First-principles data

* m-HfO₂, Au-for-Hf substitution, net spin 1 μB at charge 0 and 0 μB at charge -1: HISS (remark: one charge is never the lowest (negative U); the host also self-traps holes; such values missed their lab check) vertical luminescence energy for valence-band hole capture, initial defect charge -1 0.26 eV, vertical photoionisation energy for hole release from charge state 0 3.23 eV
* TiN(100) (bare) versus OH-terminated a-SiO₂ at 4.1 per nm², initial uptake of tricarbonyl(trimethylenemethane)ruthenium after the inhibitor pivalic acid (100 Pa; a full layer wherever it stays), precursor at 10 Pa: transition-state theory on optB88-vdW//r2SCAN+rVV10 (no better than guessing on published processes) (remark: r2SCAN+rVV10 missed its lab check on sticking probabilities; first steps on ideal surfaces, not a film's selectivity; one patch of a glass that a learned potential made; the reference surface relaxed to a lower form; the slab has a lower form; this approach missed its lab check on selectivity; uptake on SiO2 may be too high; uptake on TiN(100) may be too low) log10 of the uptake rate on TiN(100) over that on SiO₂ at 150 °C -66.5, log10 of the uptake rate on TiN(100) over that on SiO₂ at 250 °C -41.5